First-principles data

Calculations on ordered Cd₀.₆₂₅Hg₀.₃₇₅Te (Pm) (Pm atomic arrangement with 50% mixed pairs) with Stillinger-Weber (force field) yield a relative energy taking the Pm atomic ordering with 33% unlike-species pairs as zero of -0.006 meV/atom.